Li$_7$MgCu$_4$Ge$_3$Si (No. 215), partner: TiN(001) | r²SCAN | work of adhesion to TiN(001) (r2SCAN) 1.80 J/m2 | r2SCAN ratio of work of adhesion on TiN(001) to work of cohesion 0.79
ZrSnSi2Se6 (R3) | r2SCAN+rVV10 | density ρ 4.72 g/cm3 | energy above the convex hull of competing phases 30 meV per atom | cohesive energy of the solid 4.29 eV per atom